At the vdW-DF-cx level, a neutral tantalum vacancy (next to 6 Ir, 5 Si, 2 Ta and 2 Zr) in ZrTa3Ir4Si4 (Pm, No. 6) (24-atom cell) shows a D(E) averaged from about 0.4 eV below to about 0.4 eV above EF of 0.514 states/eV per atom.
At the DFT-PBEsol level, MoCrC (P3m1, No. 156) shows a C13 of 183.8 GPa, a C33 of 476.9 GPa, a C44 of 128.3 GPa, a Poisson's ratio νH in the Hill approximation of 0.269, a longitudinal acoustic velocity (polycrystalline average) of 7.699 km s⁻¹ and a transverse acoustic velocity vT in polycrystalline form of 4.326 km s⁻¹.
According to DFT (r2SCAN), a (101) slab of VWSn (I4/mmm, No. 139) (6.2 Å film) has an avg. NN distance rNN of 2.579 angstrom, a vertical distance between the film's topmost and bottommost nuclei of 5.315 angstrom and a minimum atomic pair distance r_min of 2.479 angstrom.
According to AM05, shandite (Ni3Pb2S2) has a calculated HOMO-LUMO gap of 0.000 eV.
At the r2SCAN+D3(BJ) level, YBiO4 (P2/c, No. 13) shows an effective mass of electrons of 0.39 m_e.
At the SevenNet-l3i5 (machine-learned potential) level, a fluorine-for-boron substitution in AlB2-type YB2 (1 in 36) shows a substitution energy of -1.82 eV.
At the SOGGA level, a (010) slab of V11Cr (Cmmm, No. 65) (18.8 Å film) (remark: doubtful: it includes the strain energy of another functional's geometry) shows a surface formation energy of 2.83 J/m².
At the DFT-PBEsol level, Na5AuBrCl3 (Cm, No. 8) shows a formation energy referenced to the C2/m phases of Na5AuCl4 and Na5AuBr4 of 2.135 meV atom⁻¹.
At the hybrid DFT (HSE06) level, a (110) slab of Ge4C (C2/m, No. 12) (3.6 Å film) (remark: doubtful) shows a calculated lowest direct bandgap of 0.560 eV.
According to r2SCAN+rVV10, the (10-11) surface of TiMo4 (R-3m) (11.0 Å film) has a workfunction of 3.62 eV.
At the DFT (LDA) level, Mg2ScCu9 (C2/m) shows a D(E) averaged from about 0.4 eV below to about 0.4 eV above EF of 0.470 states/eV per atom.
According to DFT (r2SCAN), the (100) surface of Ni5O8 (C2/m) (9.0 Å film) (remark: not the ground state) has a largest atomic spin magnetic moment of 1.566 Bohr magnetons.
According to DFT (LDA), a (110) slab of Pd8AuSn2 (C2/m, No. 12) (7.8 Å film) has a D(E) averaged from about 0.2 eV below to about 0.2 eV above EF of 0.484 states/eV per atom.
According to DFT-PBEsol, a phosphorus-for-sulfur substitution in ordered Mg0.5Cd0.5S0.5Se0.5 (Pmc21, No. 26) (1 in 8) has a total spin moment per cell of 1 Bohr magnetons and a largest atomic spin magnetic moment of 0.375 Bohr magnetons.
According to DFT (r2SCAN), a (100) slab of Pd5Ag4 (I4/mmm, No. 139) (12.6 Å film) has an avg. NN distance rNN of 2.768 angstrom, a vertical distance between the film's topmost and bottommost nuclei of 11.39 angstrom and a minimum atomic pair distance r_min of 2.729 angstrom.
According to r2SCAN+rVV10, the (110) surface of Ti4NiZn (P4/mmm) (8.4 Å film) has a calculated band gap Eg of 0.00 eV.
According to PBEsol+DMFT, Ti2CrIr (Fm-3m, No. 225) has a maximum dynamically screened moment of a d shell in the paramagnetic state of 0.815 Bohr magnetons and a maximum equal-time d-shell moment of 2.131 Bohr magnetons.
According to hybrid DFT (HSE06), a sodium-for-rhodium substitution in NbRh (P4/mmm, No. 123) (1 in 16) has a D(E) averaged from about 0.4 eV below to about 0.4 eV above EF of 0.627 states/eV per atom.
According to HISS, the (110) surface of CrFeCoGa (F-43m) (8.0 Å film) (remark: doubtful: it includes the strain energy of another functional's geometry) has a surface formation energy of 0.50 J/m².
According to DFT (r2SCAN), an aluminum-for-zinc substitution in La3ZnO6 (Cmc21, No. 36) (1 in 4) has a substitution energy of -6.09 eV.
According to DFT (LDA), a carbon-for-nitrogen substitution in Ca3MgN (Pm-3m, No. 221) (1 in 7) has a D(E) averaged from about 0.4 eV below to about 0.4 eV above EF of 0.713 states/eV per atom.
At the r2SCAN+D3(BJ) level, Sn3Te (P4/mmm) shows a D(E) averaged from about 0.4 eV below to about 0.4 eV above EF of 0.407 states/eV per atom.
At the DFT (r2SCAN) level, a (110) slab of CaInClBr2 (Cmcm, No. 63) (12.2 Å film) shows an E_vac − E_CBM of 2.76 eV.
At the r2SCAN+D3(BJ)-ATM level, the neutral titanium self-interstitial in Ti2Pd2InSb (Fdd2, No. 43) (24-atom cell) (remark: doubtful: the moment doesn't fit the electron count, so bands are partly filled on this k-mesh) shows a total spin moment per cell of 3.889 Bohr magnetons and a largest atomic spin magnetic moment of 1.391 Bohr magnetons.